{"compound": "KCd3Cl7·4H2O", "space_group": "P21/m", "method": "r2SCAN+SOC", "valence spin splitting [meV]": 0.00, "valence spin splitting coefficient α [eV Å]": 0.00, "conduction spin splitting [meV]": 0.00, "conduction spin splitting coefficient α [eV Å]": 0.00}